Calculated properties

At the RPBE level, a (10-10) slab of R8 germanium in #148 (3.6 Å film, hydrogen-capped) shows an ionization energy of 5.28 eV. According to DFT-LDA, MgAlB4 in #71 has a density of states within about 0.2 eV of the Fermi level of 0.131 states/eV per atom. At the DFT (PBEsol) level, a sheet of W2MoTe2SSe3 (remark: doubtful) shows an ionization energy of 4.99 eV. According to r2SCAN meta-GGA, a (0001) slab of C40 tantalum disilicide in #181 (4.4 Å film) (remark: doubtful: it includes the strain energy of another functional's geometry) has a surface energy of 2.30 J/m². According to DFT (PBEsol), a (001) slab of Hf2NbN3 in #71 (19.0 Å film) has a surface energy of 2.99 J/m². According to r2SCAN meta-GGA, a substitutional phosphorus impurity at the tellurium site in B1 lead monotelluride (1 in 16) has a calculated widest gap near the Fermi level of 0.968 eV and a calculated gap between filled and empty levels of 0.000 eV. Measurements on undoped PbTe (NaCl type, Fm-3m) find a band gap of 0.29 eV (at L). According to AM05, a substitutional arsenic impurity at the tin site in L12 lanthanum tristannide in #221 (1 in 24) has a density of states within about 0.4 eV of the Fermi level of 0.561 states/eV per atom. According to optB88-vdW, the (11-20) surface of B2NP in P3m1 (4.3 Å film) (remark: doubtful: it includes the strain energy of another functional's geometry) has a surface energy of 0.72 J/m². According to DFT (PBEsol), YSc3Si6N8O6 in #8 has an electron effective mass of 1.01 electron masses. According to DFT (PBEsol), trinickel tetrasulfide (Ni3S4) in #141 has a lattice constant a of 6.577 Å and a lattice constant c of 9.314 Å. According to DFT (PBE), the (100) surface of HfTiGeSi3 in C2 (6.5 Å film) (remark: doubtful) has a density of states within about 0.2 eV of the Fermi level of 0.573 states/eV per atom. At the DFT (PBE) level, Ge substituting for Bi in Bi2O2Se in I4/mmm (1 in 10) shows a lattice constant a of 3.899 Å, a lattice constant c of 12.39 Å, a mean distance from the doped site to its 4 nearest neighbours of 2.014 Å and a change in volume per atom of -1.575 %.